Calculated properties

optB88-vdW//rev-vdW-DF2 run on dissociation of adsorbed Rh(acac)(CO)2 into adsorbed Rh(acac)(CO) and CO on Rh(211) holding 7.9 O adatoms per nm², 1.78 nm² cell, acac: acetylacetonate (remark: the same calculation in rev-vdW-DF2 missed its lab check on clean surfaces' barriers; the surface itself rearranges) finished: forward activation barrier from the adsorbed reactant = 1.07 eV
r²SCAN+rVV10 run on uncovered (0001) face of ruthenium, band of the C-C stretch of CH3 bonded to C (the lower in wavenumber of 2 such; one mode per cell) at the reacting site after the step AlMe2(OiPr) → AlMe(OiPr)* + Me*, 1.0 nm² supercell (remark: such values missed their lab check in r2SCAN+rVV10; the product may have lower forms) finished: harmonic normal-mode frequency = 842 cm-1, ν̃_harm with H replaced by ²H = 722 cm-1
r2SCAN meta-GGA run on MoN (space group Pnma), Ta migration by the vacancy mechanism, on Mo's site, paired with a vacancy of Mo, axes b < c < a finished: net Bader charge of the Ta atom in the transition state = 2.11 e, μ(Ta) at the transition state = 0.01 μ_B, saddle-point relaxation volume = -0.2 Å³, closest Ta-N contact in the saddle-point configuration = 2.08 Å, closest Ta-Mo contact in the saddle-point configuration = 2.70 Å
PBEsol ΔSCF on r²SCAN+rVV10 geometries run on F/a-HfO2 at 6.7 F atoms nm⁻², surface Hf atom (bonded to 6 O, and to F of the adsorbate; 3.7 Å below the adsorbate-free surface's top heavy atom) beside intact adsorbed WF6, coverage = 0.84/nm2 (remark: its lab check passed, but had no case like this; one small patch, and a learned potential made the glass; the surface is metastable, as it has a lower form; its calibration, in a metal, may not carry over; a bond of the surface opens; less sure for a transition metal in a compound) finished: Hf 4f7/2 core ionization energy (relative to the vacuum level of the surface with no adsorbate, calibrated using one experimental peak) = 21.89 eV
r²SCAN+rVV10 run on (101) surface of α-cristobalite SiO2 with 4.9 Q³ silanols/nm², band of the O-C stretch of CH3 bonded to O (mixed with the Hf-O stretch of O bonded to C and Hf; the highest in wavenumber of 3 such; one mode per cell) at the reacting site before the step O-Hf(OMe)3* + H2O → O-Hf(OH)(OMe)2* + MeOH (earlier: Hf(OMe)4 monomer binds at O-H and loses OMe as MeOH), 1.6 nm² supercell (remark: not checked against measurements) finished: IR intensity per cell from the dynamic dipole normal to the surface = 160 km/mol
r²SCAN+rVV10 run on individual V atom on a free-standing 1H-WSe2 monolayer in which O occupies one Se site of the upper Se plane (remark: this method missed its lab check; the path crosses beside the opening) finished: ETS − E_free atom for penetration through the sheet = -0.12 eV, energy at the through-sheet saddle point with respect to bulk vanadium = 4.79 eV, energy difference between the penetration transition state and an adatom on the pristine sheet, positive if the transition state is higher = 1.42 eV
DD-PBE0 on HSE06 geometries run on sapphire (Al2O3), pair made of an O vacancy defect and Ga at the Al position, charge -1, spin 1/2, about C1 symmetry, nucleus: Al with 5 O at 1.79 to 2.09 Å, 2.51 Å from the atom with the most spin (remark: the sign means little, as η is near 1) finished: e²qQ/h of ²⁷Al = -5.58 MHz
PBE0-D3(BJ)/SMD//B3LYP-D4 run on the aqueous cleavage of the Si-Ge bond of Si(OH)2-Ge on an edge of a ten-atom cage cut from silicon and capped with H, as on a (100) face, with Si elsewhere (a cluster model of SiGe) by F⁻, 3 further explicit waters, etchant at 1 mol/L, associative path (remark: this method missed its lab check) finished: G_rel of the product complex (25 °C, reference: infinitely separated reactants) = -31.8 kJ mol⁻¹